compound  symmetry  system  theory  remark  result  expt.
Sb2S3  R-3m, No. 166  -  PBEsol0  -  computed smallest direct gap 1.042 eV  Sb2S3 (Pnma): smallest direct gap = 1.72 eV (single crystal, direct, optical absorption)
TaW3Se8 (tantalum tungsten selenide)  Imm2, No. 44  -  r2SCAN+rVV10  -  computed band gap 0.00 eV  -
CoTiLiNaO4  Cm, No. 8  +1.5% [001]/[010] shear strain  DFT (PBE)  doubtful  magnetic moment 0.38 μB per atom  -
SnPb7S4Se4  Cmmm, No. 65  -  r2SCAN meta-GGA  doubtful: the gap is so narrow that the bands may be crossed or inverted  computed smallest direct gap 0.071 eV  -